Simulation summary

According to LDA on r²SCAN+rVV10 geometries, a freestanding (100)-oriented antipolar Pbca HfO2 thin film with a thickness of 6 cation layers (hkl in the 10.0 × 5.2 × 5.0 Å cell setting, 2 HF/26 Å² adsorbed on each face) (remark: not checked against measurements; the bare film is only metastable) has a [E(slab + n HF) − E(bare slab) − n E(HF)]/n of -2.630 eV.
According to LDA on r²SCAN+rVV10 geometries, a freestanding Hf0.5Zr0.5O2 membrane with (100) faces and 4 cation layers, derived from the polar oIII polymorph (Pca2_1) (polar axis [001], Hf planes alternating with Zr planes, O → 2 F substitution at a coverage of 2 per 26 Å² on each surface) (remark: not checked against measurements; the bare film is only metastable) has a ΔE per O → 2 F exchange vs. the bare slab (HF in, H2O out, negative if favorable) of -2.342 eV.
At the one-shot HSE06 on r²SCAN+rVV10 orbitals and geometries level, a freestanding ZrO2 membrane with (010) faces and 6 cation layers, derived from the polar oIII polymorph (Pca2_1) (polar axis along c, 2 HF adsorbed on each surface per 27 Å² cell) (remark: not checked against measurements; the bare film is only metastable) shows a [E(slab + n HF) − E(bare slab) − n E(HF)]/n of -2.153 eV.